First-principles data

Compound  Space group  Method  Lowest zone-centre optic mode frequency (negative when imaginary) [cm-1]
Zr₂Si₃C₅  Imm2  PBEsol  124.5
tungsten(VI) oxide (WO₃)  P4̄2₁m  r2SCAN  -54.87